First-principles data

[ωB97M-V/SMD//B3LYP-D4 with no outer waters] aqueous conversion of [Cd(CH2N5)2(H2O)4] (distorted octahedral, singlet, ligand bound by 2 ring N) to [Cd(CH2N5)2(H2O)3] (trigonal bipyramidal, singlet, ligand bound by 2 ring N), balanced by liquid water; ligand, in any protonation state: 5-aminotetrazolate (remark: not checked against measurements): standard Gibbs energy change at 25 °C = -2.1 kJ/mol